Calculated properties

## CsIBr [C2/m], C2/m order with 100% unlike pairs
DFT-PBEsol results
energy measured from that of the Cm ordering with an unlike-pair fraction of 100%: -14.14 meV atom⁻¹